First-principles data

When a free-standing (111) film of 5 cation layers cut from polar orthorhombic (Pca21) ZrO2 (polar axis c, with 3 NH3 taken up on each face per 46 Å² cell) is calculated with PBEsol on r2SCAN+rVV10 geometries (remark: not checked against measurements), the relative energy of the parent bulk polymorph, referenced to bulk monoclinic P21/c is 52.3 meV per cation.
When a slab model of the orthorhombic Pca21 Hf0.5Zr0.5O2 (111) surface (free-standing, 5 cation layers) (polarization along c, alternating Hf and Zr planes, 4 O per 45 Å² cell on each surface replaced by 2 F each) is calculated with one-shot HSE06 on r2SCAN+rVV10 orbitals and geometries (remark: not checked against measurements), the relative energy of the parent bulk polymorph, referenced to bulk monoclinic P21/c is 66.1 meV per cation and the ionization energy shift with respect to the bare film (referenced to the bulk band edge, average of both faces) is 1.69 eV.
We ran LDA on r2SCAN+rVV10 geometries on a freestanding HfO2 membrane with (112) faces and 5 cation layers, derived from the tetragonal P42/nmc polymorph (indices based on a 3.6 × 3.6 × 5.2 Å unit cell, bare surfaces, symmetry preserved) (remark: not checked against measurements) and found that its relative energy of the parent bulk polymorph, referenced to bulk monoclinic P21/c is 114.6 meV per cation.